Simulation summary

At the PBE level, Sr4HfZrSn2O12 (space group I4/m) shows a formation energy referenced to the P4/m phases of Sr2HfSnO6 and Sr2ZrSnO6 of 0.181 meV per atom.